We ran RPBE ΔSCF on r²SCAN+rVV10 geometries on an As atom (bonded to 2 H and C, and to Cu of the surface) of intact adsorbed AsH2(tBu) on pristine Cu(111) (θ = 1.14 nm⁻²) (remark: not checked against measurements) and found that its core-level As 3d5/2 binding-energy shift (relative to As bonded to 2 H and C in gaseous AsH2(tBu), after adding the adsorbate-free surface's work function) is -0.84 eV.

We ran r²SCAN ΔSCF on r²SCAN+rVV10 geometries on a surface As atom (bonded to 2 Ga and In, and to O of the adsorbate; 0.5 Å below the adsorbate-free surface's top heavy atom) beside reacted H2O2 (split into OH (on As) and OH (on Ga)) on bare, unpassivated (110) In0.5Ga0.5As (θ = 0.69 nm⁻²) (remark: its lab check passed, but had no case like this; the alloy is an ordered stand-in; other products may be lower) and found that its As 3d5/2 relative binding energy (substrate line set to zero) is 1.23 eV, its As 3d5/2 initial-state shift vs. the substrate line is 0.97 eV and its ΔBE_final(As 3d5/2) vs. substrate peak is 0.26 eV.